{"formula": "InAlB2P4", "sg": "P3m1", "case": "-3% biaxial strain in the (0001) plane", "xc": "PBEsol", "D(E) averaged from about 0.2 eV below to about 0.2 eV above E_F [states/eV per atom]": 0.251, "strain energy [meV/atom]": 19.12, "average in-plane stress (σ_xx + σ_yy)/2 (tensile > 0) [GPa]": -5.931}
{"formula": "Ta5Sc", "sg": "Cmmm", "case": "at 1 GPa", "xc": "HSE06", "remark": "doubtful: it includes the strain energy of another functional's geometry", "enthalpy relative to the Cm phase [meV/atom]": -50.27}
{"formula": "LaLuO3", "sg": "P3m1", "case": "-1.5% uniaxial strain along [11-20]", "xc": "PBEsol", "strain energy [meV/atom]": 0.210, "uniaxial normal stress (compression negative) [GPa]": -0.307}
{"formula": "AlFe14Ge", "sg": "Cmmm", "xc": "HSE12", "magnetization M [Bohr magnetons per atom]": 2.39}